Calculated properties

## Ti-substituted Pca2₁ HfO$_{2}$, 25% of cation sites, stress-free, one quasi-random Hf24Ti8O64 cell, single domain, axis 1 the long one and 3 along the polarization as counted from fluorite
r²SCAN+rVV10 results
remark: not checked against measurements
piezoelectric modulus d$_{33}$: -2.5 pm/V
piezoelectric modulus d$_{31}$: -14.3 pm/V
piezoelectric modulus d$_{32}$: -2.8 pm/V
piezoelectric modulus d$_{15}$: -11.6 pm/V
piezoelectric modulus d$_{24}$: 8.5 pm/V
effective piezoelectric coefficient d33,f of a clamped film along c: -5.48 pm/V

## clean GaAs(001) beta2(2x4), reaction PH2C(CH3)3(g) → PHC(CH3)3* + H* (dissociative adsorption; PHC(CH3)3 goes to the Ga atom and H to the As atom) at a threefold atom at the trench's edge and the dimer atom that it bears (bare Ga and bare As), 2.55 nm² cell
r²SCAN+rVV10 results
remark: not checked against measurements
reactant adsorption energy (negative if bound): -1.38 eV
ΔE$_{rxn}$ from the separated reactants to the product: -0.70 eV

## wurtzite Al0.67Sc0.33N with Y on 8.33% of the cation sites, (0001) film at +2% biaxial strain, one quasi-random Al28Sc16Y4N48 cell, single domain
DFT-LDA results
remark: not checked against measurements
piezoelectric constant e$_{33}$: 3.86 C/m2
piezoelectric constant e$_{31}$: -0.88 C/m2
piezoelectric constant e$_{15}$: -0.16 C/m2
piezoelectric stress constant e$_{31}$,f of a clamped thin film: -4.91 C/m2

## organosilicate glass (SiCOH) with 25% of its bridges as Si-CH$_{2}$-Si (Si$_{32}$C$_{16}$O$_{48}$H$_{32}$ model), reaction Si-C + H2 → Si-H + H-C of one molecule with one Si-C bond, at one 1.87 Å bond picked for a low product, with the attacked Si bonded to 2 O and 2 C, and the leaving C to 2 H and 2 Si at angles of 107°, 111° and 116° to the bond
r²SCAN+rVV10 results
remark: the glass is a bond-switching model
ΔE$_{ZPE}$ (free gas + empty glass → pre-reactive complex): 0.03 eV
ZPE correction to the reaction energy (from the gas-phase molecule and pristine glass): 0.26 eV

## anatase-phase TiO$_{2}$ with 1 Ti replaced by Dy and 1 O replaced by F in a cell of 8 formula units, lowest arrangement found, stress-free, space group Cm, the ideal anatase cell's axes a ≤ b
GGA-PBEsol results
remark: the same calculation in r2SCAN+rVV10 missed its lab check; the anatase cell is probably only metastable; the cell is polar, so this may be a frozen ferroelectric's response
frequency of the soft mode polarized along a: 126 cm⁻¹
frequency of the b-polarised soft phonon: 36 cm⁻¹
frequency of the soft mode polarized along c: 255 cm⁻¹
fraction of the a-axis ionic permittivity due to the soft mode: 0.16
soft-mode fraction of the ionic dielectric tensor component ε$_{ion}$,bb: 0.54
soft-mode fraction of the ionic dielectric tensor component ε$_{ion}$,cc: 0.10

## gaseous Sn(iPr)(NMe2)2, name: bis(dimethylamido)(isopropyl)tin
ωB97X-D3(BJ) results
Hirshfeld charge q(Sn): 0.39 e
Hirshfeld charge q(iPr): -0.07 e
Hirshfeld charge on each NMe2 ligand: -0.16 e
Hirshfeld N$_{α}$ − N$_{β}$ for the Sn atom: 0.52
Hirshfeld spin population on the isopropyl ligand: 0.19
spin population per NMe2 group (Hirshfeld): 0.14

## Al3Sc in Pm-3m, Ge on Sc's site
r²SCAN results
remark: not checked against measurements
solution energy of Ge relative to bulk Ge and bulk Sc: 3.53 eV

## Mg + P system (two neutral atoms in free space), lowest electronic state found, head-on collision, by centre-of-mass energy
scalar-relativistic CCSD(T) results
remark: not checked against measurements; less sure, as one determinant describes the pair poorly
turning-point distance for a collision energy of 1 eV: 1.927 angstrom

## substitutional C at the Si site near the interface between SiO$_{2}$ and the polar faces of 4H-SiC, 1.4 Å into the 4H-SiC from interface 2, the C face, (000-1), of 4H-SiC against SiO2, at a site bonded to 4 C
HSE results
remark: one site in one model; one charge is only metastable; includes a wider rearrangement of the stack; this method missed its lab check
E$_{t}$ − E$_{v}$ (-1/-2), a-SiO$_{2}$: 5.69 eV
energy from the -1/-2 transition level up to the amorphous SiO$_{2}$ CBM: 1.78 eV

## a-In-Ga-O (In:Ga = 1:1) containing an H_i defect
HSE06 (relaxed in HSE06) results
remark: a learned potential made the glass; not checked against measurements; some of its traps are shallow in r2SCAN, and may ionise in a larger cell
standard deviation among sites of the energy of the hydroxyl form with two neighbouring trapped electrons minus that of the hydride form in the -1 charge state: 0.35 eV

## the gas-phase dissociative ionization e⁻ + MoO2Cl(OH) → MoOCl(OH) + O⁺ + 2 e⁻
ωB97M-V//ωB97X-D3(BJ) results
remark: not checked against measurements
0 K thermochemical threshold energy: 19.77 eV

## a-InGaZnO$_{4}$ (cooling rate 3 K/ps), H atom (neighbours In at 1.84 Å (which has 3 O), In at 1.96 Å (5 O); nearest O at 2.65 and 2.68 Å) at an O vacancy holding two H (charge +2; as one H on metal and a hydroxyl; the missing O was bonded to 2 In and 1 Zn; nearest metals In at 2.1 Å, Zn at 2.1 Å, In at 2.2 Å, Ga at 2.9 Å and Zn at 3.4 Å)
LAK on r²SCAN geometries results
remark: such values missed their lab check, which had only other elements; a learned potential made the glass
C_Q (e²qQ/h) of ²H: 0.063 MHz
quadrupole asymmetry parameter η: 0.23

## a (001) superlattice of rutile TiO2 and SnO2, 1 and 1 cation planes in turn, stress-free, space group Cmm2, the ideal rutile cell's axes a ≤ b
PBEsol on r²SCAN+rVV10 geometries results
remark: not checked against measurements
average Born effective charge of Sn along the a axis: 5.03 e
⟨Z*$_{bb}$⟩ of Sn: 5.03 e
Born effective charge along c averaged over all Sn ions: 4.39 e
average Born effective charge of Ti along the a axis: 4.97 e
⟨Z*$_{bb}$⟩ of Ti: 4.97 e
Born effective charge along c averaged over all Ti ions: 7.05 e

## hydrogenated amorphous silicon carbide (SiC:H) with 42% H (modelled as Si40C44H60), reaction Si-H + NH3 → Si-NH2 + H2 of one molecule with one Si-H bond, at one 1.48 Å bond picked as typical, with the attacked Si bonded to 1 H, 1 C and 2 Si, and the leaving H to 1 Si
r²SCAN on r²SCAN+rVV10 geometries results
remark: not checked against measurements; the glass is a bond-switching model
initial-state energy (molecule next to the bond) referenced to the free gas and the bare glass: 0.07 eV

## H⁻ + OsH$_{2}$⁺ ion-pair channel of gas-phase OsH$_{3}$ under electron impact
CCSD(T)//ωB97X-D3(BJ) results
remark: not checked against measurements
0 K thermochemical threshold energy: 10.57 eV

## wz-AlN:Ca,Zr with 12.5% Ca and 12.5% Zr as percentages of all cation sites, stress-free, one quasi-random Al36Ca6Zr6N48 cell
r²SCAN results
remark: the same calculation in r2SCAN+rVV10 missed its lab check
kt²: 12.3 %

## CH$_{2}$NH* -> CHNH* + H* on IrSi(011) with Si termination, in the b < a < c setting
r²SCAN+rVV10//rev-vdW-DF2 results
remark: not checked against measurements
reaction energy for separately adsorbed reactants and products: -0.35 eV

## the gas-phase ion-pair formation e⁻ + AsH(NMe2) → AsH⁻ + NMe2⁺ + e⁻
CCSD(T)//ωB97X-D3(BJ) results
remark: not checked against measurements; a ground state's spin is unsure; the ion is taken intact, though it has a lower isomer
0 K thermochemical threshold energy: 10.24 eV

## neutral Si–N hydrolysis of SiH(OH)$_{2}$-NHSiH$_{3}$ (Si3N4 cluster model) in water, 3 further explicit waters, in pure water, direct path with no adduct
ωB97M-V/SMD//B3LYP-D4 results
remark: this method missed its lab check; the change with temperature is unreliable; ωB97M-V's Si-N barriers are far below those from measured etch rates
effective activation Gibbs energy at 80 °C (maximum rise above the lowest preceding minimum, reactants included): 90.8 kJ mol⁻¹
base-10 logarithm of the per-bond Eyring rate (s⁻¹) in neat water at 80 °C: -0.6
effective activation Gibbs energy at 160 °C (maximum rise above the lowest preceding minimum, reactants included): 102.9 kJ mol⁻¹
base-10 logarithm of the per-bond Eyring rate (s⁻¹) in neat water at 160 °C: 0.5

## water attack on cluster-modeled SiGe (Si(SiH$_{3}$)$_{2}$(OH)-GeH$_{3}$) with Si-Ge bond rupture in aqueous solution, 3 further explicit waters, in pure water, direct path with no adduct
r²SCAN-D4/SMD//B3LYP-D4 results
remark: this method missed its lab check
ΔG$_{RC}$ relative to isolated reactants (T = 25 °C): 7.2 kJ mol⁻¹
relative Gibbs energy ΔG of the intermediate (bond cleaved, incoming group bound to the central atom, 25 °C, separated reactants as zero): 65.7 kJ mol⁻¹
G(product complex) − G(separated reactants) at 25 °C: -56.8 kJ mol⁻¹

## wurtzite GaN, complex of substitutional Ca on the Ga site and a missing N atom, net spin 1 μB at charge +1 and 0 μB at charge 0
DD-r²SCAN results
total mass-weighted distortion ΔQ (+1/0): 3.87 amu^½ Å
maximum atomic displacement between charge states +1 and 0: 0.29 angstrom

## gaseous Mo(iPr)F5, name: pentafluoro(isopropyl)molybdenum
r²SCAN-D4//ωB97X-D3(BJ) results
remark: not checked against measurements; DFT may falsely share the charge between the ion's pieces
IP_ad (cation is a complex of weakly interacting fragments): 8.13 eV

## PbMgCa in No. 62, r2SCAN structure, axes b < a < c
GGA-PBEsol results
remark: its Fermi surface is small, so slight doping could change this greatly
product of bulk resistivity and electron mean free path for current along a, with constant mean free path: 214 ×10⁻¹⁶ Ω m²
ρλ along the b axis at constant λ: 152 ×10⁻¹⁶ Ω m²
ρ₀λ product along c (constant mean free path approximation): 124 ×10⁻¹⁶ Ω m²
resistivity scaling figure of merit ρλ (constant-λ approximation, from orientation-averaged σ): 155 ×10⁻¹⁶ Ω m²

## a-Ta$_{2}$O$_{5}$ with an OH site density of 4.7 sites/nm², reaction O-H* + Ru(acac)2(CO)2 → O-Ru(acac)(CO)2* + Hacac (Ru(acac)2(CO)2 = bis(acetylacetonato)dicarbonylruthenium), 1.27 nm² cell
HSE06-D3(BJ)//r²SCAN+rVV10 results
remark: not checked against measurements; one patch of a glass that a learned potential made; the slab has a lower form
adsorbed-product state energy with respect to the isolated reactants: -0.74 eV
reaction energy to the fully separated products, referenced to the separated reactants: -0.73 eV
energy required to desorb the gaseous product: 0.01 eV